Computed values

formula	symmetry	case	method	remark	EB(Ga 2p) − EB(Ga 2p, perfect crystal) [eV]	Ga 2p initial-state CLS vs. defect-free bulk [eV]	screening contribution to the Ga 2p binding-energy shift with respect to the pristine crystal [eV]
InGaZnO₄	P2/m, monoclinic	point defect Hf(Ga), Ga and Zn ordered in rows, charge +1, atom: Ga with 5 O at 1.87 to 2.41 Å, 3.2 Å from the defect	r²SCAN ΔSCF	such values missed their lab check, which had only other elements	0.53	0.55	-0.02